With r2SCAN, we obtain for extra O atom at an interstitial site near the amorphous HfO$_{2}$/amorphous InGa$_{3}$Zn$_{2}$O$_{8}$ interface (charge-dependent bonding (0: 2 Hf + 1 O, -2: 5 Hf), 4.1 Å within a-HfO$_{2}$ from interface 2) (remark: one site in one model; not converged with the cell's size; its depth differs with its charge; the same calculation in HSE06 missed its lab check) a transition level above valence band of amorphous InGa3Zn2O8 (0/-2) of 0.78 eV. Calculations on interstitial O near the interface of amorphous Al2O3 on amorphous InGa3Zn2O8 (1.9 Å into the amorphous InGa3Zn2O8 from interface 1, bonded to 2 Ga + 1 Zn at charge +1, bonded to 1 Ga + 1 In + 1 Zn at charge -2) with r2SCAN (remark: one site in one model; the glass itself may hold the carrier; the defect moves or rebonds away from this site; the same calculation in HSE06 missed its lab check) yield a transition level above valence band of amorphous InGa3Zn2O8 (+1/0) of 0.66 eV.